ωB97X-D3(BJ) run on gaseous Rh(Me-amd)(cod)⁻, doublet, anion of: (1,5-cyclooctadiene)(N,N'-dimethylacetamidinato)rhodium (remark: the ion is at best metastable) finished: largest N-Rh-cod angle = 151 degrees